Compound; Case; Theory; Remark; Result
otherwise hydrogen-terminated Si(110) surface; reaction GeH3SiH3(g) → GeH2SiH3* + H* (dissociative adsorption) at two bonded surface atoms (bare Si and bare Si), 1.25 nm² cell; RPBE//r²SCAN+rVV10; r2SCAN+rVV10 missed its lab check on barriers; "forward barrier from the adsorbed state 0.34 eV; relative energy of the TS (separated reactants = 0) 0.46 eV; ΔE‡_rev 2.16 eV; overall energy barrier (largest rise from any state to a subsequent one) 0.46 eV"
amorphous SiO2 surface bearing 4.1 Si-CH3 groups per square nanometer; etch step (*O)3Si(CH3) + HCl(g) → (*O)2SiCl(CH3) + *OH (HCl breaking the Si-O back bond), at the Si that starts bonded to O at 1.61, O at 1.64, O at 1.66 and C at 1.84 Å, whose 1.66 Å bond breaks, 1.45 nm² cell; RPBE//r²SCAN+rVV10; "r2SCAN+rVV10 missed its lab check on barriers; may include the release of crowding strain; one patch of a glass that a learned potential made; one site of one small amorphous model"; "forward barrier from the adsorbed state 1.44 eV; relative TS energy (separated reactants = 0) 1.40 eV; ΔE‡_rev 2.42 eV"
otherwise H-passivated Si(111) surface; reaction Cl* + H* → HCl(g) (recombinative desorption) at two neighbouring top atoms (Si-Cl and Ge-H), 1.15 nm² cell; HSE06-D3(BJ)//r²SCAN+rVV10; "r2SCAN+rVV10 missed its lab check on barriers; a state with two lone dangling bonds may have a lower, spin-polarized form; the saddle may be that of another motion"; "E_act 2.68 eV; reverse reaction barrier relative to the adsorbed product state 0.03 eV; overall activation energy, largest rise from any state to a later one, with desorption included 2.92 eV"
stepped 4H-SiC(0001) surface with bilayer steps, H-terminated except at the reaction site; "reaction SiHCl3(g) → SiCl3* + H* (dissociative adsorption; SiCl3 goes to the C atom and H to the Si atom) at an atom of a step's edge and the lower terrace's nearest (bare C and bare Si), 2.62 nm² cell"; r²SCAN+rVV10; this method missed its lab check on barriers; "Ea (relative to the adsorbed state) 0.21 eV; saddle-point energy relative to the separated reactants -0.17 eV; backward reaction barrier 2.37 eV; overall energy barrier (largest rise from any state to a later one) 0.21 eV"
Ge(001) surface with a 2×1 surface unit cell and Cl termination; reaction GeH2(g) + Cl* → GeH2Cl* (insertion in a surface bond) at a surface Ge atom, 2.56 nm² cell; ωB97M-V//r²SCAN+rVV10; "not checked against measurements; a barrierless path may exist; a lower path may exist"; "Ea (relative to the adsorbed state) 0.03 eV; saddle-point energy relative to the separated reactants -0.48 eV; backward reaction barrier 1.70 eV; overall energy barrier (largest rise from any state to a later one) 0.06 eV"
Al2O3(0001) (α phase, bare surface); "etch step *OH + *OH → *O + H2O(g) (H2O forming from OH and a neighbouring OH; once the site has reacted with 2 HCl), 1.37 nm² cell"; HSE06-D3(BJ)//r²SCAN+rVV10; "not checked against measurements; the initial surface may have a lower form"; "E_act 1.51 eV; activation energy of the reverse reaction, measured from the adsorbed products 0.04 eV; overall energy barrier, desorption included (largest energy rise from any state to any later state) 2.81 eV"
amorphous MoO3 with 4.1 OH per nm² (a model of molybdenum's native oxide); "reaction C2H5O* → C2H4 + OH* at a full inhibitor layer of ethanol (bound by EtOH + OH* → C2H5O* + H2O; 3.4 per nm²), 1.46 nm² cell"; rev-vdW-DF2//r²SCAN+rVV10; "r2SCAN+rVV10 missed its lab check on layers' densities and losses; from a constrained structure, not a true saddle; one patch of a glass that a learned potential made"; ΔE‡ 1.39 eV
a-HfO2 with a surface OH coverage of 6.7 per nm²; "reaction C2H2N3* + H* → triazole at a full inhibitor layer of 1,2,4-triazole (bound by triazole + OH* → C2H2N3* + H2O; 4.2 per nm²), 1.19 nm² cell"; HSE06-D3(BJ)//r²SCAN+rVV10; "r2SCAN+rVV10 missed its lab check on layers' densities and losses; one patch of a glass that a learned potential made; other bonds change too"; "ΔE‡ 1.13 eV; reaction energy to the adsorbed products 0.28 eV; reaction energy after desorption of the gaseous product 1.89 eV; desorption energy of the gaseous by-product 1.60 eV"